Computed values

Crystal & Functional & Remark & ΔE of reaction with adsorbates at infinite separation [eV] \\
\hline
the reaction SiF2I* → SiFI* + F* on Si-terminated hexagonal MoSi2(10-11) & optB88-vdW//rev-vdW-DF2 & not checked against measurements; the surface itself rearranges & -0.05 \\
splitting of Sc(C$_2$H$_5$)Br$_2$* into ScBr$_2$* + C$_2$H$_5$* on the mixed aluminum/scandium-terminated Al$_3$Sc(111) surface & rev-vdW-DF2 & this method puts whole depositions too far uphill & 0.11 \\